formula  space group  theory  result
PSe₂  C2/m, monoclinic  r2SCAN+rVV10  layer electron affinity 4.04 eV; layer thickness between outermost nuclei 2.95 Å; layer spacing in the crystal 4.99 Å; shortest contact between layers 3.35 Å
AgHg₂O₂(NO₃)  Pnma, orthorhombic  r2SCAN+rVV10  layer electron affinity 4.05 eV; layer thickness between outermost nuclei 1.52 Å; layer spacing in the crystal 3.02 Å; shortest contact between layers 2.70 Å
CaMn(HAsO4)2·2H2O  P-1  r2SCAN+U+rVV10  layer electron affinity 2.21 eV; layer thickness between outermost nuclei 7.66 Å; layer spacing in the crystal 7.45 Å; shortest contact between layers 1.56 Å
CaSn₂O₃  Pnma, orthorhombic  r2SCAN+rVV10  layer electron affinity 2.68 eV; layer thickness between outermost nuclei 4.08 Å; layer spacing in the crystal 6.97 Å; shortest contact between layers 3.91 Å
CoWTeO₆  P2₁2₁2, orthorhombic  r2SCAN+U+rVV10  layer electron affinity 4.50 eV; layer thickness between outermost nuclei 7.48 Å; layer spacing in the crystal 8.72 Å; shortest contact between layers 2.85 Å
ZrTeS2  P21/m  r2SCAN+rVV10  layer electron affinity 4.64 eV; layer thickness between outermost nuclei 6.71 Å; layer spacing in the crystal 9.62 Å; shortest contact between layers 4.01 Å
MnGeS₄  C2/m, monoclinic  r2SCAN+rVV10  layer electron affinity 5.96 eV; layer thickness between outermost nuclei 2.71 Å; layer spacing in the crystal 5.76 Å; shortest contact between layers 3.60 Å
titanium(IV) sulfide  R3̄m, rhombohedral  r2SCAN+rVV10  layer electron affinity 5.79 eV; layer thickness between outermost nuclei 2.81 Å; layer strain when freed 0.0 %; layer spacing in the crystal 6.30 Å; shortest contact between layers 3.49 Å
HgC₄N₂H₄Br₂  C2/m, monoclinic  r2SCAN+rVV10  layer electron affinity 4.00 eV; layer thickness between outermost nuclei 4.12 Å; layer spacing in the crystal 6.11 Å; shortest contact between layers 2.74 Å
ThTe2I2  C2/m  r2SCAN+rVV10  layer electron affinity 3.99 eV; layer thickness between outermost nuclei 4.94 Å; layer spacing in the crystal 7.26 Å; shortest contact between layers 3.69 Å
MgHfSe₃  Cmc2₁, orthorhombic  r2SCAN+rVV10  layer electron affinity 4.90 eV; layer thickness between outermost nuclei 6.43 Å; layer spacing in the crystal 9.55 Å; shortest contact between layers 3.82 Å
platinum diselenide  Pbca, orthorhombic  r2SCAN+rVV10  layer electron affinity 3.85 eV; layer thickness between outermost nuclei 1.52 Å; layer spacing in the crystal 4.11 Å; shortest contact between layers 3.50 Å
Pd₃PtTe₈  C2/m, monoclinic  r2SCAN+rVV10  layer electron affinity 4.52 eV; layer thickness between outermost nuclei 2.81 Å; layer strain when freed -2.2 %; layer spacing in the crystal 5.19 Å; shortest contact between layers 3.35 Å
BiSb₃Te₆  R3̄m, rhombohedral  r2SCAN+rVV10  layer electron affinity 4.24 eV; layer thickness between outermost nuclei 7.44 Å; layer strain when freed -0.5 %; layer spacing in the crystal 10.37 Å; shortest contact between layers 3.87 Å
TlOBr  Pmmn, orthorhombic  r2SCAN+rVV10  layer electron affinity 6.01 eV; layer thickness between outermost nuclei 6.12 Å; layer spacing in the crystal 8.72 Å; shortest contact between layers 3.84 Å
P₂Te₄O₁₃  P2₁/c, monoclinic  r2SCAN+rVV10  layer electron affinity 4.96 eV; layer thickness between outermost nuclei 12.93 Å; layer spacing in the crystal 9.57 Å; shortest contact between layers 2.59 Å
TlBrF₂  C2/m, monoclinic  r2SCAN+rVV10  layer electron affinity 5.55 eV; layer thickness between outermost nuclei 3.20 Å; layer spacing in the crystal 5.12 Å; shortest contact between layers 3.06 Å
AuRhF6  C2/m  r2SCAN+rVV10  layer electron affinity 7.88 eV; layer thickness between outermost nuclei 2.49 Å; layer spacing in the crystal 3.92 Å; shortest contact between layers 2.70 Å
Na2PbCl6  R-3  r2SCAN+rVV10  layer electron affinity 6.13 eV; layer thickness between outermost nuclei 2.90 Å; layer strain when freed 0.0 %; layer spacing in the crystal 5.75 Å; shortest contact between layers 3.66 Å
AuAlSe₂  C2, monoclinic  r2SCAN+rVV10  layer electron affinity 3.25 eV; layer thickness between outermost nuclei 5.49 Å; layer spacing in the crystal 7.49 Å; shortest contact between layers 3.59 Å
La₂(C₃H₂O₆)₃·6H₂O  R32, rhombohedral  r2SCAN+rVV10  layer electron affinity 2.11 eV; layer thickness between outermost nuclei 6.85 Å; layer strain when freed -5.1 %; layer spacing in the crystal 7.00 Å; shortest contact between layers 1.69 Å
HfP2Se6  R3  r2SCAN+rVV10  layer electron affinity 4.14 eV; layer thickness between outermost nuclei 3.47 Å; layer strain when freed 0.4 %; layer spacing in the crystal 6.71 Å; shortest contact between layers 3.84 Å
LiVI₄  P1̄, triclinic  r2SCAN+U+rVV10  layer electron affinity 5.51 eV; layer net moment 2 μB per formula unit; layer thickness between outermost nuclei 3.23 Å; layer spacing in the crystal 6.68 Å; shortest contact between layers 4.09 Å
NiPtSe₄  P2/m, monoclinic  r2SCAN+rVV10  layer electron affinity 5.13 eV; layer thickness between outermost nuclei 2.64 Å; layer spacing in the crystal 5.07 Å; shortest contact between layers 3.30 Å
Ag₂ThI₈  C2/m, monoclinic  r2SCAN+rVV10  layer electron affinity 4.60 eV; layer thickness between outermost nuclei 4.55 Å; layer spacing in the crystal 5.85 Å; shortest contact between layers 4.13 Å
AgW₂O₂F₉  P2/c, monoclinic  r2SCAN+rVV10  layer electron affinity 5.43 eV; layer thickness between outermost nuclei 7.16 Å; layer spacing in the crystal 7.26 Å; shortest contact between layers 2.78 Å
Ca₃HgBr₈  R3̄m, rhombohedral  r2SCAN+rVV10  layer electron affinity 4.95 eV; layer thickness between outermost nuclei 3.18 Å; layer strain when freed -0.3 %; layer spacing in the crystal 6.28 Å; shortest contact between layers 3.92 Å
SBT  Cmc2₁, orthorhombic  r2SCAN+rVV10  layer electron affinity 2.18 eV; layer thickness between outermost nuclei 12.51 Å; layer spacing in the crystal 15.00 Å; shortest contact between layers 2.88 Å
strontium astatide  P3̄m1, trigonal  r2SCAN+rVV10  layer electron affinity 2.42 eV; layer thickness between outermost nuclei 3.85 Å; layer strain when freed 0.0 %; layer spacing in the crystal 7.24 Å; shortest contact between layers 4.37 Å
MgPuCl₆  C2/m, monoclinic  r2SCAN+rVV10  layer electron affinity 6.65 eV; layer net moment 4 μB per formula unit; layer thickness between outermost nuclei 3.43 Å; layer spacing in the crystal 5.41 Å; shortest contact between layers 3.69 Å
InPaI₆  C2/m, monoclinic  r2SCAN+rVV10  layer electron affinity 4.88 eV; layer thickness between outermost nuclei 4.14 Å; layer spacing in the crystal 6.19 Å; shortest contact between layers 4.14 Å
tungsten telluride  P6̄m2, hexagonal  r2SCAN+rVV10  layer electron affinity 3.70 eV; layer thickness between outermost nuclei 3.60 Å; layer strain when freed -0.2 %; layer spacing in the crystal 7.23 Å; shortest contact between layers 4.10 Å